First-principles data

formula & space group & system & functional & remark & result \\
\hline
silicon & - & nearest-neighbor Te$_{\mathrm{Si}}$–Bi$_{\mathrm{Si}}$ pair, net spin 1 μB at charge +2 and 0 μB at charge +1 & HSE & one charge is never the lowest (negative U); it has rearranged away from the named sites; the pair isn't bound at some charges; such energies were too low in their lab check & vertical photoluminescence energy for electron capture at charge +2 0.59 eV; vertical valence-band-to-defect transition energy, initial charge +2 0.55 eV \\
β-gallia & C2/m & Bi$_{\mathrm{Ga}}$ center, on the Ga site with 6 O neighbours at a mean 2.00 Å, net spin 0 μB at charge +2 and 1 μB at charge +1 & HSE & the host also self-traps holes; such energies were too low in their lab check & vertical optical emission energy, defect to valence band, charge +1 before capture 0.84 eV; vertical valence-band-to-defect transition energy, initial charge +2 3.26 eV \\